Simulation summary

Calculations on AgSn2Se3S [R-3m] with r²SCAN+rVV10 yield an Ag 4d partial density of states at the Fermi level per eV per Ag atom of 0.072, a Sn 5s partial density of states at the Fermi level per eV per Sn atom of 0.49, a Sn 5p partial density of states at the Fermi level per eV per Sn atom of 0.032, a Se 4p partial density of states at the Fermi level per eV per Se atom of 0.44 and a S 3p partial density of states at the Fermi level per eV per S atom of 0.41. With r²SCAN+rVV10, we obtain for PdSn4S3 [Pm] a Pd 4d partial density of states at the Fermi level per eV per Pd atom of 0.16, a Sn 5s partial density of states at the Fermi level per eV per Sn atom of 0.058, a Sn 5p partial density of states at the Fermi level per eV per Sn atom of 0.15 and a S 3p partial density of states at the Fermi level per eV per S atom of 0.062. With DFT-r2SCAN, we obtain for Sc3Ga2Al [Cmmm] a Sc 3d partial density of states at the Fermi level per eV per Sc atom of 0.57, a Ga 4s partial density of states at the Fermi level per eV per Ga atom of 0.036, a Ga 4p partial density of states at the Fermi level per eV per Ga atom of 0.12 and an Al 3p partial density of states at the Fermi level per eV per Al atom of 0.11. With DFT-r2SCAN, we obtain for Hf2Ti3N4 [P-3m1] a Hf 5d partial density of states at the Fermi level per eV per Hf atom of 0.25, a Ti 3d partial density of states at the Fermi level per eV per Ti atom of 0.79 and a N 2p partial density of states at the Fermi level per eV per N atom of 0.090. With DFT-r2SCAN, we obtain for La5In2Ga [Pbam] a La 5d partial density of states at the Fermi level per eV per La atom of 0.63, a La 4f partial density of states at the Fermi level per eV per La atom of 0.085, an In 5s partial density of states at the Fermi level per eV per In atom of 0.024, an In 5p partial density of states at the Fermi level per eV per In atom of 0.53, a Ga 4s partial density of states at the Fermi level per eV per Ga atom of 0.017 and a Ga 4p partial density of states at the Fermi level per eV per Ga atom of 0.37. With r²SCAN+rVV10, we obtain for Sn4Bi [R-3m] a Sn 5s partial density of states at the Fermi level per eV per Sn atom of 0.086, a Sn 5p partial density of states at the Fermi level per eV per Sn atom of 0.41, a Bi 6s partial density of states at the Fermi level per eV per Bi atom of 0.027 and a Bi 6p partial density of states at the Fermi level per eV per Bi atom of 0.59. Calculations on GaVS2 [P-6m2] with DFT-r2SCAN yield a Ga 4s partial density of states at the Fermi level per eV per Ga atom of 0.24, a Ga 4p partial density of states at the Fermi level per eV per Ga atom of 0.15, a V 3d partial density of states at the Fermi level per eV per V atom of 0.88 and a S 3p partial density of states at the Fermi level per eV per S atom of 0.15. With DFT-r2SCAN, we obtain for Sc3Zr3FeTe2 [P-62m] a Sc 3d partial density of states at the Fermi level per eV per Sc atom of 1.00, a Zr 4d partial density of states at the Fermi level per eV per Zr atom of 1.28, a Fe 3d partial density of states at the Fermi level per eV per Fe atom of 1.35, a Te 5s partial density of states at the Fermi level per eV per Te atom of 0.005 and a Te 5p partial density of states at the Fermi level per eV per Te atom of 0.079. With DFT-r2SCAN, we obtain for Pt8Zn2Si [C2/m] a Pt 5d partial density of states at the Fermi level per eV per Pt atom of 0.54, a Zn 3d partial density of states at the Fermi level per eV per Zn atom of 0.015 and a Si 3p partial density of states at the Fermi level per eV per Si atom of 0.22. Calculations on La3N2 [P-3m1] with r²SCAN+rVV10 yield a La 5d partial density of states at the Fermi level per eV per La atom of 0.58, a La 4f partial density of states at the Fermi level per eV per La atom of 0.080 and a N 2p partial density of states at the Fermi level per eV per N atom of 0.061. Calculations on SrAu2Ga5 [C2/m] with DFT-r2SCAN yield a Sr 4d partial density of states at the Fermi level per eV per Sr atom of 0.23, an Au 5d partial density of states at the Fermi level per eV per Au atom of 0.086, a Ga 4s partial density of states at the Fermi level per eV per Ga atom of 0.068 and a Ga 4p partial density of states at the Fermi level per eV per Ga atom of 0.26. Calculations on La5PtSe4 [I4/mmm] with r²SCAN+rVV10 yield a La 5d partial density of states at the Fermi level per eV per La atom of 0.83, a La 4f partial density of states at the Fermi level per eV per La atom of 0.13, a Pt 5d partial density of states at the Fermi level per eV per Pt atom of 0.14 and a Se 4p partial density of states at the Fermi level per eV per Se atom of 0.048. Calculations on Zr6Pd5Zn [P-1] with DFT-r2SCAN yield a Zr 4d partial density of states at the Fermi level per eV per Zr atom of 1.06, a Pd 4d partial density of states at the Fermi level per eV per Pd atom of 0.21 and a Zn 3d partial density of states at the Fermi level per eV per Zn atom of 0.014. Calculations on Zr2AuN [Cmcm] with DFT-r2SCAN yield a Zr 4d partial density of states at the Fermi level per eV per Zr atom of 0.37, an Au 5d partial density of states at the Fermi level per eV per Au atom of 0.044 and a N 2p partial density of states at the Fermi level per eV per N atom of 0.047. Calculations on ZnMnN [R3m] with DFT-r2SCAN yield a Zn 3d partial density of states at the Fermi level per eV per Zn atom of 0.012, a Mn 3d partial density of states at the Fermi level per eV per Mn atom of 0.51 and a N 2p partial density of states at the Fermi level per eV per N atom of 0.19. With r²SCAN+U, we obtain for NiPtIrO6 [P-31c] a Ni 3d partial density of states at the Fermi level per eV per Ni atom of 0.026, a Pt 5d partial density of states at the Fermi level per eV per Pt atom of 0.21, an Ir 5d partial density of states at the Fermi level per eV per Ir atom of 0.20 and an O 2p partial density of states at the Fermi level per eV per O atom of 0.12. Calculations on Ba3AuIn [Fmmm] with DFT-r2SCAN yield a Ba 5d partial density of states at the Fermi level per eV per Ba atom of 0.76, an Au 5d partial density of states at the Fermi level per eV per Au atom of 0.032, an In 5s partial density of states at the Fermi level per eV per In atom of 0.039 and an In 5p partial density of states at the Fermi level per eV per In atom of 0.44. Calculations on Zr5Sb3 [P6_3/mcm] with DFT-r2SCAN yield a Zr 4d partial density of states at the Fermi level per eV per Zr atom of 0.97, a Sb 5s partial density of states at the Fermi level per eV per Sb atom of 0.009 and a Sb 5p partial density of states at the Fermi level per eV per Sb atom of 0.086. Calculations on CaMgPd5P2 [P4/mmm] with DFT-r2SCAN yield a Ca 3d partial density of states at the Fermi level per eV per Ca atom of 0.17, a Pd 4d partial density of states at the Fermi level per eV per Pd atom of 0.20 and a P 3p partial density of states at the Fermi level per eV per P atom of 0.28. With DFT-r2SCAN, we obtain for ordered CaMg0.5Zn1.5 [R-3m] a Ca 3d partial density of states at the Fermi level per eV per Ca atom of 0.81 and a Zn 3d partial density of states at the Fermi level per eV per Zn atom of 0.007. Calculations on Fe2Ge [Pnma] with DFT-r2SCAN yield a Fe 3d partial density of states at the Fermi level per eV per Fe atom of 0.73, a Ge 4s partial density of states at the Fermi level per eV per Ge atom of 0.052 and a Ge 4p partial density of states at the Fermi level per eV per Ge atom of 0.28. Calculations on VRh3Zn2 [P4/mmm] with DFT-r2SCAN yield a V 3d partial density of states at the Fermi level per eV per V atom of 0.91, a Rh 4d partial density of states at the Fermi level per eV per Rh atom of 0.41 and a Zn 3d partial density of states at the Fermi level per eV per Zn atom of 0.011. With DFT-r2SCAN, we obtain for BaMgPdGa [R3m] a Ba 5d partial density of states at the Fermi level per eV per Ba atom of 1.09, a Pd 4d partial density of states at the Fermi level per eV per Pd atom of 0.28, a Ga 4s partial density of states at the Fermi level per eV per Ga atom of 0.065 and a Ga 4p partial density of states at the Fermi level per eV per Ga atom of 0.95. Calculations on Ca2IrCuAl4 [Amm2] with DFT-r2SCAN yield a Ca 3d partial density of states at the Fermi level per eV per Ca atom of 0.34, an Ir 5d partial density of states at the Fermi level per eV per Ir atom of 0.35, a Cu 3d partial density of states at the Fermi level per eV per Cu atom of 0.056 and an Al 3p partial density of states at the Fermi level per eV per Al atom of 0.38.